DFT results

At the r2SCAN level, Cd on the Mg site in rock-salt MgO (in the q = 0 charge state) (remark: such values missed their lab check) shows an initial-state O 1s core-level binding-energy shift relative to the perfect crystal, averaged over 6 atoms 2.2 Å from the defect center of 0.12 eV.
According to r2SCAN, a defect pair of S on the O site and Ca on the Hf site in baddeleyite-type HfO₂ (-2 charge state, on the oxygen site with 3 hafnium neighbors between 2.04 and 2.14 Å) (remark: such values missed their lab check) has an initial-state O 1s core-level binding energy shift relative to the pristine crystal for an atom 3.4 Å from the defect center (higher value of 2 inequivalent site types at that distance) of -0.49 eV, an initial-state O 1s BE shift vs. pristine bulk (one atom at 3.5 Å from the defect center, lower-valued of 2 distinct environments there) of -0.80 eV, an initial-state O 1s core-level binding energy shift relative to the pristine crystal for an atom 3.5 Å from the defect center (higher value of 2 inequivalent site types at that distance) of -0.48 eV, an initial-state O 1s BE shift vs. pristine bulk (one atom at 3.9 Å from the defect center, lower-valued of 2 distinct environments there) of -0.56 eV and an initial-state O 1s core-level binding energy shift relative to the pristine crystal for an atom 3.9 Å from the defect center (higher value of 2 inequivalent site types at that distance) of -0.36 eV.
According to r2SCAN, Cl on O's site next to a vacancy of O in monoclinic ZrO2 in P21/c (charge +1, on the O site with 3 Zr at 2.05 to 2.16 Å) (remark: such values missed their lab check) has an initial-state O 1s core-level shift ΔE_B with respect to the perfect crystal for the atom at 3.6 Å from the defect centre of 0.37 eV, an initial-state O 1s core-level shift ΔE_B with respect to the perfect crystal for the atom at 3.7 Å from the defect centre of 0.34 eV, an initial-state O 1s core-level shift ΔE_B with respect to the perfect crystal for the atom at 3.9 Å from the defect centre of 0.23 eV, an initial-state O 1s core-level shift ΔE_B with respect to the perfect crystal for the atom at 4.0 Å from the defect centre of 0.36 eV, an initial-state O 1s core-level shift ΔE_B with respect to the perfect crystal for the atom at 4.2 Å from the defect centre of 0.37 eV and an initial-state O 1s core-level shift ΔE_B with respect to the perfect crystal for the atom at 4.3 Å from the defect centre of 0.18 eV.
At the r2SCAN level, C on O's site next to W on In's site in bixbyite In2O3 in Ia-3 (charge +3, on the In site with 6 O at 2.13 to 2.23 Å) (remark: such values missed their lab check) shows an initial-state O 1s core-level shift ΔE_B with respect to the perfect crystal for the atom at 1.5 Å from the defect centre of 3.14 eV, an initial-state O 1s core-level shift ΔE_B with respect to the perfect crystal for the atom at 2.3 Å from the defect centre of 2.19 eV, an initial-state O 1s core-level binding-energy shift relative to the perfect crystal, averaged over 2 atoms 2.4 Å from the defect center of 1.85 eV, an initial-state O 1s core-level shift ΔE_B with respect to the perfect crystal for the atom at 2.8 Å from the defect centre of 1.82 eV, an initial-state O 1s core-level shift ΔE_B with respect to the perfect crystal for the atom at 3.6 Å from the defect centre of 1.14 eV and an initial-state O 1s core-level shift ΔE_B with respect to the perfect crystal for the atom at 3.7 Å from the defect centre of 0.79 eV.
According to r2SCAN, a defect pair of a H interstitial defect and a H interstitial defect in hexagonal La₂O₃ in P3̄m1 (in the q = 0 charge state) (remark: such values missed their lab check) has a mean O 1s BE shift vs. defect-free bulk in the initial-state approximation (4 atoms 2.5 Å from the defect centre, lower-valued of 2 groups at this distance) of -0.06 eV, an average initial-state O 1s core-level shift (CLS, binding-energy scale) from pristine bulk for 2 atoms in the shell 2.5 Å from the defect center, higher in value of the shell's 2 environments of 0.01 eV and an initial-state O 1s core-level binding-energy shift relative to the perfect crystal, averaged over 2 atoms 3.1 Å from the defect center of 0.01 eV.
At the r2SCAN level, La on Sr's site next to a vacancy of O in tetragonal SrTiO3 in I4/mcm (charge +3, on the O site with 2 Ti at 1.96 Å and 4 Sr at 2.67 to 2.85 Å) (remark: such values missed their lab check) shows an initial-state O 1s core-level binding-energy shift relative to the perfect crystal, averaged over 2 atoms 4.1 Å from the defect center of 0.76 eV, an initial-state O 1s core-level shift ΔE_B with respect to the perfect crystal for the atom at 4.8 Å from the defect centre of 0.22 eV and an initial-state O 1s core-level shift ΔE_B with respect to the perfect crystal for the atom at 6.3 Å from the defect centre of 0.20 eV.
According to r2SCAN, a defect pair of Ga on the Hf site and Al on the Zr site in ordered Hf₀.₅Zr₀.₅O₂ in Pc (polar orthorhombic, layer-by-layer Hf/Zr ordering on (001), defect charge -2) (remark: such values missed their lab check) has an initial-state O 1s core-level shift ΔE_B with respect to the perfect crystal for the atom at 0.9 Å from the defect centre of -0.48 eV, an initial-state O 1s core-level shift ΔE_B with respect to the perfect crystal for the atom at 1.9 Å from the defect centre of -0.42 eV, an initial-state O 1s core-level shift ΔE_B with respect to the perfect crystal for the atom at 2.4 Å from the defect centre of -0.17 eV, an initial-state O 1s core-level shift ΔE_B with respect to the perfect crystal for the atom at 2.6 Å from the defect centre of -0.21 eV, an initial-state O 1s core-level shift ΔE_B with respect to the perfect crystal for the atom at 2.7 Å from the defect centre of -0.65 eV and an initial-state O 1s BE shift vs. pristine bulk (one atom at 2.9 Å from the defect center, lower-valued of 2 distinct environments there) of -0.80 eV.
At the r2SCAN level, a defect pair of Si on the Y site and Ge on the Y site in cubic Y₂O₃ (net charge 0, two Y sites with Y–O bond lengths of 2.25–2.33 Å (×6) and 2.28 Å (×6) respectively) (remark: such values missed their lab check) shows an initial-state O 1s core-level shift ΔE_B with respect to the perfect crystal for the atom at 1.6 Å from the defect centre of 0.05 eV, an initial-state O 1s core-level shift ΔE_B with respect to the perfect crystal for the atom at 1.7 Å from the defect centre of 0.05 eV, an initial-state O 1s core-level shift ΔE_B with respect to the perfect crystal for the atom at 2.4 Å from the defect centre of 0.83 eV, an initial-state O 1s core-level shift ΔE_B with respect to the perfect crystal for the atom at 2.6 Å from the defect centre of 0.62 eV, an initial-state O 1s core-level shift ΔE_B with respect to the perfect crystal for the atom at 3.0 Å from the defect centre of 0.26 eV and an initial-state O 1s core-level shift ΔE_B with respect to the perfect crystal for the atom at 3.3 Å from the defect centre of -0.68 eV.
At the r2SCAN level, a defect pair of As on the Ge site and Al on the Ge site in rutile GeO₂ (in the q = 0 charge state) (remark: such values missed their lab check) shows an initial-state O 1s core-level binding-energy shift relative to the perfect crystal, averaged over 2 atoms 1.2 Å from the defect center of 0.03 eV, a mean O 1s BE shift vs. defect-free bulk in the initial-state approximation (2 atoms 2.4 Å from the defect centre, lower-valued of 2 groups at this distance) of -0.49 eV, an average initial-state O 1s core-level shift (CLS, binding-energy scale) from pristine bulk for 2 atoms in the shell 2.4 Å from the defect center, higher in value of the shell's 2 environments of 0.42 eV, a mean O 1s BE shift vs. defect-free bulk in the initial-state approximation (2 atoms 3.1 Å from the defect centre, lower-valued of 2 groups at this distance) of -0.66 eV, an average initial-state O 1s core-level shift (CLS, binding-energy scale) from pristine bulk for 2 atoms in the shell 3.1 Å from the defect center, higher in value of the shell's 2 environments of 0.52 eV and an initial-state O 1s core-level binding-energy shift relative to the perfect crystal, averaged over 2 atoms 3.6 Å from the defect center of -0.01 eV.
At the r2SCAN level, Hf on Al's site next to Hf on Al's site in alpha-Al2O3 in R-3c (charge -2) (remark: such values missed their lab check) shows an initial-state O 1s core-level shift (CLS, binding-energy scale) from the perfect lattice for one atom in the shell 3.6 Å from the defect center, ranked 3rd of the shell's 3 site classes by decreasing value of -1.12 eV, an O 1s BE shift vs. defect-free bulk in the initial-state approximation (single atom 3.6 Å from the defect centre, 2nd highest in value of 3 environments at this distance) of -0.91 eV, an initial-state O 1s BE shift vs. pristine bulk (one atom at 3.6 Å from the defect center, highest-valued of 3 distinct environments there) of -0.78 eV, an initial-state O 1s core-level shift ΔE_B with respect to the perfect crystal for the atom at 4.4 Å from the defect centre of -1.29 eV, an initial-state O 1s core-level shift ΔE_B with respect to the perfect crystal for the atom at 4.8 Å from the defect centre of -1.58 eV and an initial-state O 1s core-level shift ΔE_B with respect to the perfect crystal for the atom at 5.1 Å from the defect centre of -1.44 eV.
According to r2SCAN, a defect pair of a H interstitial defect and Ge on the Ga site in β-Ga₂O₃ in C2/m (0 charge state, on the gallium site with 4 oxygen neighbors between 1.84 and 1.87 Å) (remark: such values missed their lab check) has an initial-state O 1s BE shift vs. pristine bulk (one atom at 1.9 Å from the defect center, lower-valued of 2 distinct environments there) of 0.03 eV, an average initial-state O 1s core-level shift (CLS, binding-energy scale) from pristine bulk for 2 atoms in the shell 1.9 Å from the defect center, higher in value of the shell's 2 environments of 0.10 eV, an initial-state O 1s BE shift vs. pristine bulk (one atom at 2.6 Å from the defect center, lower-valued of 2 distinct environments there) of -0.09 eV, an initial-state O 1s core-level binding energy shift relative to the pristine crystal for an atom 2.6 Å from the defect center (higher value of 2 inequivalent site types at that distance) of 0.35 eV, an initial-state O 1s BE shift vs. pristine bulk (one atom at 2.8 Å from the defect center, lower-valued of 2 distinct environments there) of -0.17 eV and an initial-state O 1s core-level binding energy shift relative to the pristine crystal for an atom 2.8 Å from the defect center (higher value of 2 inequivalent site types at that distance) of -0.08 eV.
According to r2SCAN, a defect pair of Ga on the Ti site and Al on the Ti site in rutile (TiO₂) (in the q = -2 charge state) (remark: such values missed their lab check) has an initial-state O 1s core-level binding-energy shift relative to the perfect crystal, averaged over 2 atoms 1.3 Å from the defect center of -0.35 eV, an initial-state O 1s core-level binding-energy shift relative to the perfect crystal, averaged over 2 atoms 2.4 Å from the defect center of -0.12 eV, an initial-state O 1s core-level binding-energy shift relative to the perfect crystal, averaged over 2 atoms 2.5 Å from the defect center of 0.00 eV, a mean O 1s BE shift vs. defect-free bulk in the initial-state approximation (2 atoms 3.2 Å from the defect centre, lower-valued of 2 groups at this distance) of -0.24 eV and an average initial-state O 1s core-level shift (CLS, binding-energy scale) from pristine bulk for 2 atoms in the shell 3.2 Å from the defect center, higher in value of the shell's 2 environments of -0.14 eV.